compound	case	theory	remark	nuclear quadrupole coupling constant C_Q of ¹⁷O [MHz]	electric field gradient asymmetry parameter
a-InGaZnO4 at a low density of 5.53 g/cm³	O atom (bonded to 1 In, 1 Ga and 1 Zn; 3.49 Å from the defect) at an O vacancy (charge 0; the missing O was bonded to 2 In and 1 Ga; nearest metals In at 1.9 Å, In at 2.0 Å, Ga at 2.9 Å, Zn at 3.9 Å and Zn at 4.0 Å)	DFT (r2SCAN)	such values missed their lab check; a learned potential made the glass	5.29	0.41